According to PBE0-D3(BJ), the gas-phase reaction Ga(allyl)3 → Ga(allyl)2 + allyl has a shortest Ga-C distance to the leaving ligand in the reactant of 1.985 Å, a longest Ga-C distance to the leaving ligand in the reactant of 3.869 Å, a total Wiberg-Mayer bond order to the leaving ligand of 0.86, a relaxed force constant of the bond that breaks of 201 N/m, a Bader charge on the leaving ligand in the reactant of -0.42 e and an electronic dissociation energy to unrelaxed fragments of 309 kJ/mol.
At the PBE0-D3(BJ) level, the gas-phase reaction GaEt3(C2H4) → GaEt3 + C2H4 (remark: a ligand is only loosely held) shows a shortest Ga-C distance to the leaving ligand in the reactant of 2.767 Å, a longest Ga-C distance to the leaving ligand in the reactant of 2.774 Å, a total Wiberg-Mayer bond order to the leaving ligand of 0.21, a Bader charge on the leaving ligand in the reactant of 0.05 e and an electronic dissociation energy to unrelaxed fragments of 41 kJ/mol.
At the PBE0-D3(BJ) level, the gas-phase reaction Ga(allyl)Me2 → GaMe2 + allyl shows a shortest Ga-C distance to the leaving ligand in the reactant of 1.991 Å, a longest Ga-C distance to the leaving ligand in the reactant of 3.221 Å, a total Wiberg-Mayer bond order to the leaving ligand of 0.95, a relaxed force constant of the bond that breaks of 200 N/m, a Bader charge on the leaving ligand in the reactant of -0.46 e and an electronic dissociation energy to unrelaxed fragments of 303 kJ/mol.